| Formula | Case | Method | Remark | Parent-crystal ΔE vs. bulk monoclinic (P21/c) [meV per cation] |
|---|---|---|---|---|
| a free-standing (001) film of 6 cation layers cut from polar orthorhombic (Pca21) ZrO2 | polar axis c, with 4 H2O taken up on each face per 27 Å² cell, faces named by its polarization as cut | one-shot HSE06 on r²SCAN+rVV10 orbitals and geometries | not checked against measurements | 62.4 |
| polar o-phase (Pca21) HfO₂ (001) film with 2 layers of metal ions and vacuum on both sides | polar axis c, in-plane lattice relaxed, with areas as cut, bare, faces named by its polarization as cut | LDA on r²SCAN+rVV10 geometries | not checked against measurements | 48.6 |
| unsupported 2-cation-layer Hf₀.₅Zr₀.₅O₂ (001) slab cleaved from the monoclinic P21/c phase | Hf and Zr in alternate planes, in-plane lattice relaxed, with areas as cut, bare | one-shot HSE06 on r²SCAN+rVV10 orbitals and geometries | not checked against measurements | 0.1 |